First-principles data

When the (010) surface of TiNiAl6 (C2/m) (7.8 Å film) is calculated with PET-OMat-S (machine-learned potential), the surface energy γ is 1.24 J/m^2. When Ge replacing Sb (Ge_Sb) in Ca3InNSb2 (Immm, No. 71) (1/10 substitution) is calculated with HISS, the electronic DOS in a window of about ±0.4 eV centered on the Fermi energy is 0.205 states/eV per atom. When Zr substituting for Hf (6-fold site) in Hf2Rh (Fd-3m) (1 in 16) is calculated with LDA (remark: doubtful: it includes the strain energy of another functional's geometry), the substitutional energy is 0.12 eV. When Al replacing Ge (Al_Ge) (site 9 of 13) in Ge13Si3 (R3m, No. 160) (1/39 substitution) is calculated with HSE06 (remark: doubtful), the calculated widest DOS gap near the Fermi level E_F is 0.679 eV. When a (100)-oriented surface of Zr2N2O (C2/m, No. 12) (9.5 Å thin film) is calculated with HSE06, the surface energy γ is 1.05 J/m^2. We ran WC on a (10-10)-oriented surface of Pt7Au2 (P-31m, No. 162) (8.4 Å thin film) and found that its electronic DOS in a window of about ±0.2 eV centered on the Fermi energy is 1.583 states/eV per atom. We ran BEEF-vdW on a neutral vacant Cl site (Va_Cl) (site 1 of 2) in Na2AgPbCl6 (R3, No. 146) (supercell of 30 atoms) and found that its electronic DOS in a window of about ±0.4 eV centered on the Fermi energy is 0.254 states/eV per atom. When a neutral vacant Pt site (Va_Pt) (site 2 of 2) in Ta5RhPt4 (P4/mmm, No. 123) (40-atom supercell, elemental reference states) is calculated with r2SCAN+D3(BJ)-ATM, the E_form is 3.78 eV. We ran LDA on a neutral vacant Fe site (Va_Fe) in Ba2FeNbO6 (Fm-3m, No. 225) (40-atom supercell, elemental reference states) (remark: not the ground state; doubtful: it includes the strain energy of another functional's geometry) and found that its E_form is 5.08 eV. When Mo replacing Bi (Mo_Bi) (site 2 of 2) in rhombohedral BaBiO3 (1/6 substitution) is calculated with r²SCAN, the substitutional energy is -4.57 eV. When a (110)-oriented surface of In2BiO5 (C2/c, No. 15) (10.0 Å thin film) is calculated with HSEsol+SOC (remark: doubtful: the cells may differ in a second way, such as a distortion that only some of them made, so their differences needn't come from the stated change), the calculated band gap is 2.19 eV. We ran PBEsol on Re substituting for V in VCo3 (Pm-3m) (1 in 8) and found that its electronic DOS in a window of about ±0.4 eV centered on the Fermi energy is 0.958 states/eV per atom. We ran HSE06 on BaHfP2 (C2/m, No. 12) and found that its electronic DOS in a window of about ±0.4 eV centered on the Fermi energy is 0.098 states/eV per atom. We ran PBEsol on a (010)-oriented surface of Sr2Ag2Ga (C2/c, No. 15) (12.1 Å thin film) and found that its work function is 2.92 eV. When a (110)-oriented surface of MnRuCoGa (F-43m, No. 216) (4.1 Å thin film) is calculated with r²SCAN, the work function is 4.14 eV. When a (010)-oriented surface of BaLaAgS3 (P2_1/m, No. 11) (4.2 Å thin film) is calculated with PBEsol, the calculated band gap is 2.29 eV. When a neutral Si vacancy (next to 2 Ge and 2 Si) in Ge2Si3 (I41) (40-atom cell, Ge-rich) is calculated with LDA (remark: doubtful: it includes the strain energy of another functional's geometry), the E_form is 3.25 eV. We ran rev-vdW-DF2 on the (001) surface of AgCu4 (C2/m) (12.4 Å film) (remark: doubtful: it includes the strain energy of another functional's geometry) and found that its surface energy γ is 1.81 J/m^2. We ran r²SCAN on a (100)-oriented surface of PdAg5 (Cmmm, No. 65) (6.1 Å thin film) and found that its calculated band gap is 0.00 eV. We ran PBEsol on Li6TaNb4VCo6Al6 (P1, No. 1) and found that its Hill shear modulus is 85.65 GPa, its polycrystalline Young's modulus (Hill) is 212.6 GPa, its highest Γ-point phonon frequency of the simulation cell is 534.5 1/cm, its mixing energy relative to Li3TaNb2Co3Al3 and Li3Nb2VCo3Al3 in the Cc structure is 0.889 meV per atom, its Poisson's ratio from the Hill-averaged bulk and shear moduli is 0.241 and its polycrystalline longitudinal sound velocity is 6.383 km s⁻¹. When Sn substituting for Sb in Na2ScSbSe4 (P2/m) (1 in 4) is calculated with HSE06 (remark: doubtful: it includes the strain energy of another functional's geometry), the substitutional energy is 0.01 eV. When a neutral vacant Sr site (Va_Sr) (next to 4 S and 2 Se) in Sr5SSe4 (I4/mmm, No. 139) (supercell of 30 atoms) is calculated with N12 (remark: doubtful: the moment doesn't fit the electron count, so bands are partly filled on this k-mesh), the net spin magnetization integrated over the cell is 1.387 μB and the highest spin magnetic moment among all atomic sites is 0.403 μB. We ran SevenNet-l3i5 (machine-learned potential) on a (10-10)-oriented surface of Hf6AlAs2 (P-62m, No. 189) (6.3 Å thin film) and found that its surface energy γ is 1.15 J/m^2. We ran rMS-RPBEl on a (11-20)-oriented surface of LaTlSSe (R3m, No. 160) (8.6 Å thin film) and found that its ionization potential (IP) is 4.39 eV. We ran TM on Pt5Sn (Cmmm) (remark: doubtful: it includes the strain energy of another functional's geometry) and found that its heat of formation is -0.28 eV atom⁻¹. When a neutral Sb vacancy in Al5P4Sb (I-4) (40-atom cell) is calculated with DD-r2SCANH (remark: doubtful), the calculated widest DOS gap near the Fermi level E_F is 1.154 eV. We ran PBEsol on MnFe6Pt3Ni4 (P4mm, No. 99) and found that its heat of formation is -0.06 eV atom⁻¹. We ran r2SCAN+rVV10 on a (10-10)-oriented surface of CsK2At3 (P-3m1, No. 164) (9.0 Å thin film) and found that its electron affinity (EA) is 1.87 eV. When CoNi2Au3Sn6 (C2/m) is calculated with PBEsol, the cell volume per atom is 19.1 Å3/atom. We ran MACE-MPA-0 (machine-learned potential) on Se substituting for C in V4AlC2 (Cmcm) (1 in 12) and found that its substitutional energy is 1.97 eV. We ran SevenNet-0 (machine-learned potential) on CuAgIn2Te4 (Pm, No. 6) and found that its cell volume per atom is 33.2 Å3/atom. We ran PBEsol on a neutral vacant Pt site (Va_Pt) (site 5 of 5) in Pt12GaSn3 (P4/mmm, No. 123) (supercell of 32 atoms) and found that its electronic DOS in a window of about ±0.4 eV centered on the Fermi energy is 0.384 states/eV per atom.